DFT results

| formula | method | remark | result |
|---|---|---|---|
| Fm-3m Pt(110) on top of Pmc21 ScAlN2(110) [wurtzite (10-10)] | r2SCAN+rVV10 | this method failed a lab check: work of separation | work of separation W_sep 3.06 J/m2 |
| Pt(001)–scheelite-type BaWO4(001) interface | r2SCAN+rVV10 | this method failed a lab check: a work of adhesion's change between two substrates | work of separation W_sep 0.850 J/m2; adhesion work (no more than twice the surface energy of the metal) 0.854 J/m2; equilibrium wetting angle θ_eq 131 deg |
| P63/mmc Nb2GaC(0001) on top of R-3m Ti8C5(0001) | r2SCAN+rVV10 | - | work of separation W_sep 6.05 J/m2; shortest interatomic distance across the interface 2.19 Å; V_CPD -0.0805 eV |
| P63/mmc Na3Sb(0001) on top of Imm2 SrSi6N8(010) | r2SCAN+rVV10 | - | work of separation W_sep 0.820 J/m2; shortest interatomic distance across the interface 2.25 Å; interface dipole (ID) -2.26 eV |
| Fm-3m Pt(111) on top of C2/m NbSb2(10-1), coincidence cell 2 | r2SCAN+rVV10 | - | work of separation W_sep 2.48 J/m2; shortest interatomic distance across the interface 2.51 Å; V_CPD 1.01 eV |
| R-3m YOF(0001) on I4/mmm Sr2ZnN2(001) | r2SCAN+rVV10 | - | work of separation W_sep 0.391 J/m2; shortest interatomic distance across the interface 2.61 Å; interface dipole (ID) 0.148 eV |
| Fm-3m NiSi2(110) on Ama2 Sr2GeSe4(100) | r2SCAN+rVV10 | this method failed a lab check: work of separation | work of separation W_sep 0.618 J/m2 |
| R-3m KPrO2(10-14) on top of F-43m InAs(110) | r2SCAN+rVV10 | - | work of separation W_sep 0.565 J/m2; shortest interatomic distance across the interface 2.10 Å; interface dipole (ID) -1.70 eV |
| Fm-3m Au(111) on top of Pmn21 Ag3PSe4(010) | r2SCAN+rVV10 | this method failed a lab check: work of separation | work of separation W_sep 0.988 J/m2 |
| Cmcm CaAg(001) on P63/m Si3N4(10-10) | r2SCAN+rVV10 | this method failed a lab check: work of separation | work of separation W_sep 2.36 J/m2 |
| Pnma SrZnO2(001) on R-3m KDyS2(0001) | r2SCAN+rVV10 | - | work of separation W_sep 0.332 J/m2; shortest interatomic distance across the interface 2.72 Å; interface dipole (ID) 0.641 eV |
| F-43m InP(110) on top of P21/m ZrS3(001) | r2SCAN+rVV10 | - | work of separation W_sep 0.237 J/m2; shortest interatomic distance across the interface 3.27 Å; interface dipole (ID) 0.140 eV |